compound & symmetry & method & result \\
\hline
cubic ordered BaHf0.5Zr0.5O3 & Fm-3m & HSE06 & computed Eg 4.92 eV \\
alpha-magnesium sesquicarbide & - & PET-OMat-S (machine-learned potential) & mean atomic volume 12.9 Å3/atom \\